DFT results

r²SCAN run on CuAu-I ordered In0.5Ga0.5As, point defect Cd_Ga, sublattice concentration 1/8 (remark: doubtful) finished: substitution energy E_sub = 0.89 eV
PBE run on CdMnSSe (11-20) (R3m, #160), film 7.6 angstroms in thickness (remark: not the ground state) finished: DOS within ~0.2 eV of EF = 0.150 states/eV per atom, near-EF spin polarization = -0.89 %, largest on-site spin moment = 4.056 μ_B
PBE run on intermetallic Ru3Ni (P-6m2, #187), point defect Fe_Ni, +1% biaxial strain in the (0001) plane, 1/9 doping finished: a-axis lattice constant = 2.724 Å, unit cell dimension c = 8.345 Å, mean distance between the dopant and its 12 nearest neighbours = 2.662 Å, change in cell volume per atom = 0.139 %
PBE+D3(BJ) run on VSnSe4 (C2/m) finished: V/N = 22.3 Å3/atom
HSE06@PBE run on 3R-tungsten disulphide, isolated sheet, 4L (remark: doubtful) finished: EA = 3.58 eV
r²SCAN run on GaB6As (C2, #5) finished: DOS within ~0.4 eV of EF = 0.123 states/eV per atom
PBEsol run on Cd2SeTe (R3m), (11-20) surface, 6.7 Å film finished: EA = 4.00 eV
PBEsol run on Hf2VCN2 (Imm2, #44) (remark: not the ground state; doubtful) finished: a-axis lattice constant = 3.119 Å, length of lattice vector b = 4.433 Å, unit cell dimension c = 9.331 Å, D_calc = 11.53 g/cm3, mean distance to the closest neighbouring atom = 2.157 Å, shortest nearest-neighbor distance = 2.075 Å